Computed values

Formula	Symmetry	Case	Functional	Remark	Result	expt.
Ti₈N₅	P4̄m2, no. 115	-	DFT-r2SCAN	-	shear modulus of elasticity 105 GPa; Young's modulus 271 GPa	-
TaNbN	P4/nmm, no. 129	-	DFT-r2SCAN	-	shear modulus of elasticity 111 GPa; Young's modulus 294 GPa	-
BaSe₃	P4̄2₁m, no. 113	(111) surface plane	r2SCAN+rVV10	-	surface energy 0.49 J m-2	-
BaPtAs	P2₁3, no. 198	-	r2SCAN+rVV10	-	enthalpy of formation -1.15 eV/atom	-
Cu₂CdSnSeS₃	Cm, no. 8	-	DFT-r2SCAN	-	calculated density 5.04 g/cm^3; E_compound − E_competing phases 17 meV atom⁻¹; cohesive energy 3.44 eV/atom	-
Bi24O33(PO4)2	P222	-	DFT-r2SCAN	without LO-TO splitting	highest phonon wavenumber at q = 0 (without LO–TO splitting) 973 cm^-1	-
Pd₃Se₄	Fd3̄m, no. 227	-	G0W0@r2SCAN	-	G₀W₀ IMFP for 5 eV electrons 2.3 nm; G0W0 quasiparticle lifetime of holes 2 eV below the Fermi level 5.0 fs; inelastic mean free path (IMFP) of 2 eV holes from G₀W₀ 1.16 nm	-
orthorhombic VO(SO₄)	-	-	r2SCAN+U	-	calculated density 3.29 g/cm^3; E_compound − E_competing phases -20 meV atom⁻¹	VO(SO4) (α, P4/n): density 3.36 g/cm³ (powder, X-ray density)
Sr₄SeS₃	C2/m, no. 12	-	r2SCAN+rVV10 with the gap of HSE06, with independent particles	-	max. principal optical refractive index extrapolated to zero photon energy 2.10; E_0 (Wemple-DiDomenico model) 6.9 eV	-
In2S5	C2/m	-	r2SCAN+rVV10	-	average volume per atom 23.6 Å³/atom	-
NaCdSn	Imm2, no. 44	-	Eliashberg theory (on r2SCAN's linear response, with PBEsol's spin-orbit correction)	-	ξ_0 (clean limit, r2SCAN + any SOC correction) 196 nm; λ × mean-squared phonon energy from r2SCAN (SOC correction included, if any) 40 meV²; ω_ln 4.4 meV	-
Cs₃O	P6₃/mcm, no. 193	-	rev-vdW-DF2	-	net magnetization 0.00 μB/atom	-
LiCaBi	Pnma	(210) surface	r2SCAN+rVV10	-	valence band maximum below the vacuum level 4.22 eV	-
CaRhAs₂	Pnma, no. 62	-	anisotropic Eliashberg theory in r2SCAN	-	Tc within anisotropic Migdal-Eliashberg theory at the r2SCAN level 0.5 K	-
Ag₂Mg₂F₇	Fd3̄m, no. 227	-	DFT-r2SCAN	-	shear modulus of elasticity 32 GPa; Young's modulus 86 GPa	-
Ta₂W₅	R3̄m, no. 166	(112̄0) surface plane	DFT-r2SCAN	-	work function φ 4.81 eV	-
Sr3BiO	Pm-3m	-	r2SCAN+rVV10	-	calculated density 6.00 g/cm^3; E_compound − E_competing phases 132 meV atom⁻¹; cohesive energy 3.94 eV/atom; electronic DOS g(E_F) 0.51 per eV per atom	-
Cr2B	Fddd	-	DFT-r2SCAN	-	calculated density 6.74 g/cm^3; E_compound − E_competing phases 58 meV atom⁻¹; cohesive energy 4.61 eV/atom; electronic DOS g(E_F) 0.45 per eV per atom	density 6.53 g/cm³ (orthorhombic, calculated from the unit cell)
Sb₂TeSe₂	C2/m, no. 12	-	phonons at Γ and the response to a field (r2SCAN+rVV10)	-	static dielectric constant used in AMSET 67.2; effective polar phonon energy 17 meV	-
Ca₃Sn₂O₇	Cmc2₁, no. 36	-	G0W0@r2SCAN, before the exciton	-	computed fundamental gap from G0W0 without electron–hole interaction 5.07 eV	-
MoNiP	P6̄2m, no. 189	(101̄0) surface plane, ISPIN = 1	DFT-r2SCAN	-	work function φ 4.20 eV	-
Nd₂O₂(O₂)	C2/m, no. 12	-	PBEsol, with the gap widened to HSE06's	4f levels left out	high-frequency dielectric constant with the band gap corrected to the HSE06 value 3.8; static dielectric constant with the band gap corrected to the HSE06 value 14.6	-
ZrSn₇O₁₆	Immm, no. 71	-	DFT-HSE06	-	computed fundamental gap including spin–orbit effects 3.36 eV; calculated density 6.72 g/cm^3; E_compound − E_competing phases 17 meV atom⁻¹	-
RaMn₂O(PO₄)₂	C2, no. 5	-	r2SCAN+U	without scattering by spins	lattice thermal conductivity along the a axis at 300 K from the Boltzmann transport equation with r2SCAN+U 4.25 W/m-K; lattice contribution to the thermal conductivity along b at 300 K (Peierls–Boltzmann equation, r2SCAN with a Hubbard U correction) 2.66 W/m-K; c-axis lattice thermal conductivity at 300 K from the Boltzmann transport equation with r2SCAN+U 1.33 W/m-K; largest principal value of the r2SCAN+U BTE lattice thermal conductivity tensor at 300 K 4.27 W/m-K; average κ_L at 300 K without isotope scattering (r2SCAN+U, phonon BTE) 2.73 W/m-K	-